cadmium cyanamide (CdCN$_2$) (R-3m, no. 166)
functional: HSEsol
formation energy: 0.06 eV atom⁻¹

sodium hydrosulfide (NaSH) (P2$_1$/m, no. 11), (110) face
functional: r2SCAN meta-GGA
E$_{surf}$: 0.17 J m⁻²

CuTi2O2(PO4)2 (P21/c)
functional: r2SCANh
remark: the magnetic order is undecided
magnetic moment per atom: 0.07 μ_B/atom

Al$_2$CuLiTe$_4$ (I-4, no. 82)
functional: r2SCAN+rVV10
magnetic moment per atom: 0.00 μ_B/atom

GaPdY$_2$ (P2$_1$/m, no. 11), (10-2) face
functional: r2SCAN meta-GGA
vacuum work function: 3.14 eV

LiSbSr (Pnma, no. 62), (101) face
functional: r2SCAN meta-GGA
E$_{surf}$: 0.67 J m⁻²

Zn2SiS4 (I-4)
functional: r2SCAN meta-GGA
calculated band-gap energy: 3.20 eV

KGdS2 (R-3m)
functional: HSE06 with independent particles, at long wavelengths
HSE06 independent-particle birefringence in the long-wavelength limit: 0.104
long-wavelength refractive index (HSE06-IPA): 2.13

Ni$_5$Sc$_6$ (Immm, no. 71)
functional: r2SCAN meta-GGA
formation energy: -0.40 eV atom⁻¹

Al$_5$CuSe$_8$ (F-43m, no. 216)
functional: DD-RSH-CAM with spin-orbit coupling
calculated DD-RSH-CAM direct–fundamental gap difference E$_g$,dir − E$_g$: 0.00 eV

Co$_4$Fe$_3$Ga (P-4m2, no. 115)
functional: r2SCAN meta-GGA
cell volume per atom: 11.5 Å³ per atom

HfZr3BN3 (Pm-3m)
functional: Eliashberg theory (on r2SCAN's linear response, with PBEsol's spin-orbit correction)
electronic heat capacity coefficient calculated with r2SCAN, after any correction for spin-orbit interaction: 8.72 mJ/(mol K²)
anisotropic Eliashberg Tc with the r2SCAN functional (incl. SOC correction, if any): 5.3 K
total EPC strength: 0.61
superconducting critical temperature T$_c$ (isotropic Migdal–Eliashberg, r2SCAN, with any spin–orbit coupling correction): 4.8 K
superconducting gap variation across the Fermi surface (r2SCAN, SOC-corrected where applicable): 53 %
defect-free London length λ$_L$ calculated with r2SCAN, including the spin-orbit correction if any: 46 nm

scheelite-type yttrium arsenate
functional: DD-RSH-CAM with spin-orbit coupling
calculated band-gap energy: 7.82 eV

HfKTe$_2$ (P-3m1, no. 164), no spin
functional: r2SCAN+rVV10
cell volume per atom: 30.6 Å³ per atom

IrNaO$_6$Sr$_3$ (R-3c, no. 167)
functional: r2SCAN, with independent particles
Im(ñ) of the film at 248 nm: 0.14
refractive index n of the film at 248 nm: 2.41

Al$_2$SnTe (I-42d, no. 122)
functional: r2SCAN+rVV10
LTC in the direction of easiest heat flow at 300 K from the phonon Boltzmann equation at the r2SCAN level: 19.24 W/(m·K)

GaPdY (Pnma, no. 62)
functional: r2SCAN meta-GGA
cell volume per atom: 19.6 Å³ per atom

Mn2CoSn (Imm2)
functional: r2SCAN meta-GGA
compression modulus: 101 GPa

AuCu3-type YIn3 (Pm-3m)
functional: linear response in r2SCAN
EPC constant λ calculated with r2SCAN: 0.51

Ba2CaGe2N2 (P21/m), (20-1) surface
functional: r2SCAN meta-GGA
vacuum work function: 2.56 eV

AsS$_2$Sb$_2$ (C2/m, no. 12), (20-1) face
functional: r2SCAN+D4
ionization energy: 4.51 eV

Tm3Au3Sb4 (I-43d), (332) surface
functional: r2SCAN meta-GGA
remark: may be polar
E$_{surf}$: 0.98 J m⁻²

Cd$_2$MgSe$_3$ (Imm2, no. 44)
functional: r2SCAN meta-GGA
D$_{calc}$: 4.83 g cm⁻³
formation energy ΔE$_{cp}$ relative to the most competing phases: 3 meV/atom
cohesive energy: 2.91 eV atom⁻¹

Cu$_3$KTe$_3$ (R-3, no. 148), (0001) face
functional: r2SCAN meta-GGA
vacuum work function: 1.54 eV